Simulation summary

Sn₃SSe₅, 2D sheet, ε_biax = +2% in plane by DFT-r2SCAN -> calculated smallest direct gap 1.210 eV
trigonal ZrSn₂S₅Se in P3m1 by r2SCAN+D3(BJ) -> formation energy -0.99 eV/atom
trigonal MgGeZn₄O₆ in P3m1 by MACE-MPA-0 (machine-learned potential) (remark: without LO-TO splitting) -> highest zone-center phonon 552 cm-1
trigonal ZrSnS₃Se in P3m1, +1.5% (0001) biaxial strain by PET-MAD-S 1.6+D3(BJ) (machine-learned potential) -> energy relative to the unstrained cell 4.842 meV/atom, mean in-plane stress, positive in tension 2.136 GPa
Fe2Co2PdNi3 in Pmm2 by r2SCAN+rVV10 -> magnetic moment 1.50 μB/atom
VTiSi2 in Cmmm, on the lattice of HfTiSi2 by r2SCAN+rVV10 -> calculated band gap 0.00 eV
rhombohedral Li₂TaNbO₆ in R3̄, +3% [112̄0] uniaxial strain by DFT-PBE -> lattice constant a 5.239 Å, lattice constant c 13.72 Å, density 5.768 g/cm³, mean distance to the nearest neighbour 2.002 Å, shortest distance from Nb to its first shell of neighbours 1.989 Å, longest distance from Nb to its first shell of neighbours 2.014 Å
Ag2CuIn in P3m1 by DFT-PBEsol -> density of states within about 0.2 eV of the Fermi level 0.288 states/eV per atom, mean Fermi velocity 10.24 10⁵ m/s